{"compound": "GaAl4PAs4", "space_group": "R3m", "method": "r²SCAN", "density [g/cm³]": 3.777, "mean distance to the nearest neighbour [Å]": 2.429, "lattice constant a [Å]": 3.984, "lattice constant c [Å]": 48.78, "mean distance from the Ga site to its 4 nearest neighbours [Å]": 2.449}